First-principles data

[PBEsol + non-self-consistent spin-orbit coupling on rescaled r²SCAN geometries] PtSi (Pnma): bulk density of states at the Fermi energy = 0.242 states/(eV atom)